DFT results

When an O-on-N substitution (O_N) in a sheet of BN (1 in 16) is calculated with PBEsol, the work function φ is 1.4 eV.
We ran PBE+D3 on the ordered AlP₀.₅As₀.₅ (112̄0) surface in P3m1 (9.9 Å film) and found that its CBM depth below vacuum is 3.8 eV.
We ran SCAN on HfSiO₄ in Cmmm and found that its me* is 0.54 m0.
When the PbSnSe₂ (100) surface in P4/nmm (6.5 Å film) is calculated with r2SCAN (remark: doubtful: it includes the strain energy of another functional's geometry), the γ_surf is 0.4 J/m2.
When face-centered cubic Cd is calculated with PBE+D3(BJ)+SOC, the density of states N(E) averaged over approximately EF ± 0.2 eV is 0.395 states/eV per atom.
When a neutral O self-interstitial (Oᵢ) in ordered MgSn₀.₅Si₀.₅O₃ in R3 (40-atom cell) is calculated with HSE06@PBE, the theoretical maximum bandgap in the neighbourhood of the Fermi energy is 4.846 eV and the theoretical electronic gap between occupied and empty levels is 4.846 eV.
We ran PBE on a neutral Ni vacancy (V_Ni) in NiSbTe₄ in P2/m (24-atom cell, from the pure elements) and found that its energy of formation is 1.1 eV.
When a sheet of ZrF2 is calculated with PBEsol, the CBM depth below vacuum is 2.7 eV.